Simulation summary

Task: estimate the r2SCAN result for Ta4Mo3Ir (Pmmm).
Answer: elastic Debye temperature θD 342.2 K

Q: What does PBEsol give for a Mg2Sn5(100) slab (P4/mbm) (5.2 Å slab)?
A: The WF is 4.16 eV.

Q: What does WC give for the (100) surface of RbMgBi (P4/nmm) (4.9 Å film)?
A: The ionization potential is 2.88 eV.

Task: estimate the r2SCAN result for the (101) surface of RbCo2Se2 (I4/mmm) (7.4 Å film) (remark: doubtful).
Answer: WF 3.50 eV

Q: What does PBEsol give for a RhPd3(100) slab (I4/mmm) (7.7 Å slab)?
A: The surface formation energy is 2.08 J/m2.

Task: estimate the r2SCAN result for a (10-11)-oriented film of Ir3Sn4 (approximately 7 Å thick).
Answer: WF 4.40 eV

Q: What does LDA give for Cs4Sn2BrCl3I4 (C2/m)?
A: The cell volume per atom is 39.6 Å³/atom.

Task: estimate the r2SCAN result for Ga substituting for Ti in 1T-TiTe2 (P-3m1) (1 in 9) (remark: doubtful: it includes the strain energy of another functional's geometry).
Answer: energy of substitution 2.46 eV

Q: What does optB88-vdW give for the (110) surface of LaRhP (I41md) (7.2 Å film)?
A: The DOS near EF (about ±0.2 eV) is 0.479 states/eV per atom.

Task: estimate the LDA result for substitutional Ir (IrAl) in Al (I4/mmm) (6.25% Ir substitution).
Answer: DOS near EF (about ±0.4 eV) 0.397 states/eV per atom

Task: estimate the PET-OMat-S (machine-learned potential) result for a neutral Ag vacancy (14-fold site) in Mg4Au2Ag3 (P-3m1) (36-atom cell, from the pure elements).
Answer: ΔEf 0.56 eV

Q: What does LDA give for In substituting for Pd in Ag2PdSn (P-6m2) (1 in 9) (remark: doubtful)?
A: The DOS near EF (about ±0.4 eV) is 0.464 states/eV per atom.

Q: What does PBEsol+DMFT give for a Se-on-C substitution (SeC) in MAX-phase Nb2GaC (1 out of 8)?
A: The max. long-lived d moment (PM state) is 0.129 Bohr magnetons and the largest instantaneous d-shell moment m_inst is 1.718 Bohr magnetons.

Task: estimate the PBEsol result for the (110) surface of K2NiF6 (Fm-3m) (8.6 Å film).
Answer: surface formation energy 0.20 J/m2

Q: What does HSE06 give for a neutral O interstitial defect (O_i) in Zr3ZnIn2 (P4/mmm) (calculated in a cell of 24 atoms)?
A: The DOS near EF (about ±0.4 eV) is 0.493 states/eV per atom.

Q: What does r2SCAN give for GaAlPSb (Cm)?
A: The cell volume per atom is 24.5 Å³/atom.

Q: What does rVV10 give for Ca substituting for In (3-fold site) in In3Se4 (R-3m) (1 in 12) (remark: doubtful)?
A: The energy of substitution is -2.52 eV.

Task: estimate the PET-OMAD-S (machine-learned potential) result for a CaLa2Pd2(101) slab (P4/mbm) (12.7 Å slab).
Answer: surface formation energy 0.92 J/m2

Q: What does HSE12s give for the (100) surface of MgLa2 (Cmcm) (7.6 Å film) (remark: doubtful: it includes the strain energy of another functional's geometry)?
A: The surface formation energy is 0.80 J/m2.

Task: estimate the MACE-MPA-0 (machine-learned potential) result for Ni5Ru3Si12 (C222).
Answer: largest normal-mode wavenumber at the simulation cell's Brillouin-zone center 466.5 1/cm

Q: What does PBEsol give for a CsLiMgS2(100) slab (I-4m2) (6.2 Å slab)?
A: The surface formation energy is 0.68 J/m2.

Task: estimate the PBEsol result for wurtzite AlSb (P6_3mc).
Answer: bulk modulus K 54 GPa
Experiment gives AlSb (zincblende, F-43m) a bulk modulus of 58 GPa.

Q: What does BEEF-vdW give for Y4Lu4C3N (C2/m) (remark: doubtful: it includes the strain energy of another functional's geometry)?
A: The formation energy from the elements is -0.55 eV/atom.

Task: estimate the HSE06 result for Au substituting for Ag in Ca2Ag (I4/mmm) (1 in 9).
Answer: energy of substitution -1.00 eV